Computed values

tetragonal WSi2 [I4/mmm] by DFT (r2SCAN) => g(EF) 0.064 per eV per atom
CrMn6Ge6 [P6/mmm, No. 191] by DFT (r2SCAN) => per-atom electron population of the occupied Ge(4p) states 3.0, Ge 4p-band center vs. EF (occupied states) -3.85 eV
K2FeO3 [C2/c, No. 15] by r2SCAN+U => separation of the two highest valence bands in the VBM spin channel 0.40 eV
LaAu2Ge2 [P4/nmm, No. 129] by DFT (r2SCAN) => per-atom electron population of the occupied La(5d) states 2.1, La 5d-band center vs. EF (occupied states) -2.73 eV, per-atom electron population of the occupied La(4f) states 0.2, La 4f-band center vs. EF (occupied states) -1.90 eV, per-atom electron population of the occupied Au(5d) states 9.5, Au 5d-band center vs. EF (occupied states) -5.38 eV
BaNiIrSi2 [I-4m2, No. 119] by DFT (r2SCAN) => average Bader volume of Ba 26.1 Å³, average Bader volume of Ni 14.0 Å³, average Bader volume of Ir 25.3 Å³, average Bader volume of Si 17.7 Å³
BaSn2GeBr8 [P2/m, No. 10] by r2SCAN + spin-orbit coupling => hole-band spin splitting 0.00 meV, linear spin-splitting coefficient for holes 0.00 eV Å, spin splitting of the conduction band 0.00 meV, linear spin-splitting coefficient of the conduction band 0.00 eV Å
LiYUSe4 [Imma, No. 74] by r2SCAN+rVV10 => hole effective mass along the b axis 0.81 m₀, effective hole mass along the crystallographic c axis 9.1 m₀, hole effective mass along a 18 m₀
CsScSe2 [R-3m] by r2SCAN+rVV10 shifted to the HSE06 gap => calculated optical absorption onset relative to Eg 0.78 eV, lowest photon energy with direct absorption coefficient α_dir ≥ 10 μm⁻¹ 3.03 eV, direct-transition absorption coefficient α(589 nm) 0.00 per μm, ideal solar cell efficiency η (thickness L = 0.5 μm, direct absorption) 3.7 %
Ca3NiSi2 [Pnma, No. 62] by DFT (r2SCAN) => mean Bader charge on calcium atoms 1.34 e, mean Bader charge on nickel atoms -0.93 e, mean Bader charge on silicon atoms -1.55 e
HgF (mercurous fluoride) [I4/mmm, No. 139] by hybrid DFT (HSE06) => calculated band-gap energy 1.98 eV
CrRuGa [I4mm] by DFT (r2SCAN) => magnitude of the Ru quadrupole coupling constant 15.7 MHz, frequency of the uppermost Ru NQR line 4.53 MHz, electric field gradient Vzz at Ga -3.01 ×10²¹ V/m², (Vxx − Vyy)/Vzz at the Ga site 0.42, magnitude of the Ga quadrupole coupling constant 12.4 MHz, frequency of the uppermost Ga NQR line 6.39 MHz
K2BaMnBr6 [P21/c, No. 14] by r2SCAN+U+rVV10 => average Bader volume of K 22.2 Å³, average Bader volume of Ba 27.9 Å³, average Bader volume of Mn 12.4 Å³, average Bader volume of Br 41.9 Å³
NaZnScCl6 [P-31c, No. 163] by r2SCAN+rVV10 => energy separation ΔE to the next valence band 0.00 eV
Ho2Au2Sn [P42/mnm] by DFT (r2SCAN) => ε2 at 0.5 eV excluding the intraband (Drude) term 59, ε2 at 0.75 eV excluding the intraband (Drude) term 52, ε2 at 1 eV excluding the intraband (Drude) term 44, ε2 at 1.25 eV excluding the intraband (Drude) term 34, ε2 at 1.5 eV excluding the intraband (Drude) term 27, ε2 at 2 eV excluding the intraband (Drude) term 24
K2MnBr4Cl2 [C2/m, No. 12] by r2SCAN+U+rVV10 => hole effective mass along the b axis 0.71 m₀, effective hole mass along the crystallographic c axis 0.86 m₀, effective mass of holes normal to the (100) plane 34 m₀
Sr5PtIn2 [Pbam] by DFT (r2SCAN) => mean Bader charge on strontium atoms 1.24 e, mean Bader charge on platinum atoms -2.08 e, mean Bader charge on indium atoms -2.07 e
Eu2(CN2)Br2 [C2/m] by DFT (r2SCAN) => electron effective mass along b 0.81 m₀, electron effective mass at 15° from c* 1.4 m₀, electron effective mass at 15° from the a axis 2.5 m₀
VRh5 [Cmmm, No. 65] by DFT (r2SCAN) => plasma frequency ωp 5.48 eV, r.m.s. Fermi speed 4.66 ×10⁵ m/s, λ × ρ0 8.33 ×10⁻¹⁶ Ω m², ħω_p,min 4.56 eV, maximum plasma energy ħω_p 6.08 eV, figure of merit ρλ along the optimal transport axis 6.82 ×10⁻¹⁶ Ω m²
SrLaO2Br [Cmcm, No. 63] by r2SCAN shifted to the HSE06 gap => lowest photon energy with direct absorption coefficient α_dir ≥ 1 μm⁻¹ 4.51 eV, calculated optical absorption onset relative to Eg 0.25 eV, lowest photon energy with direct absorption coefficient α_dir ≥ 10 μm⁻¹ 5.85 eV, direct-transition absorption coefficient α(589 nm) 0.00 per μm, ideal solar cell efficiency η (thickness L = 0.5 μm, direct absorption) 0.0 %
KCaPSe4 [P21/m] by r2SCAN+rVV10 => energy separation ΔE to the next valence band 0.07 eV
Ba2GaSbN [P21/m, No. 11] by r2SCAN+rVV10 => magnitude of the Sb quadrupole coupling constant 245 MHz, frequency of the uppermost Sb NQR line 68.9 MHz, electric field gradient Vzz at N 2.43 ×10²¹ V/m², (Vxx − Vyy)/Vzz at the N site 0.99, magnitude of the N quadrupole coupling constant 1.20 MHz, frequency of the uppermost N NQR line 1.20 MHz
SbBO3 [P21/c, No. 14] by r2SCAN+rVV10 shifted to the HSE06 gap => refractive index nb at 589 nm 1.94, refractive index (589 nm, 30° from c) 1.96, index of refraction at 589 nm along a principal axis tilted 13° from a 2.03
HgGa2O4 [Fd-3m, No. 227] by DFT (r2SCAN) => nearest-neighbour bond length d(Ga–O) 2.01 angstrom, nearest-neighbour bond length d(Hg–O) 2.19 angstrom
CaLaIr2Ga [Imm2, No. 44] by DFT (r2SCAN) => volume-normalised absorption cross-section of a small spherical particle in water over 400–700 nm 15 μm²/μm³, volume-normalised absorption cross-section of a small spherical particle in water over 700–1350 nm 5.3 μm²/μm³